Crystal, Symmetry, System, Functional, Remark, Result
tI16-B₂CO, -, under 10 GPa pressure, HSE06, -, calculated band-gap energy 4.25 eV
SnSc₂Si₃O₁₁, "P1, triclinic", -, r2SCAN+D3(BJ), -, V/N 14.3 Å^3/atom
SnAl₆ZnN₈, "P-42m, tetragonal", -, PET-OMat-S (machine-learned potential), without LO-TO splitting, highest optical phonon frequency at Γ 764 cm⁻¹
TiHf₂Hg, "P4/mmm, tetragonal", -, HSE06, -, "near-Fermi-level density of states (DOS, window half-width ≈ 0.2 eV) 0.661 states/eV per atom; average Fermi velocity 3.045 10⁵ m/s"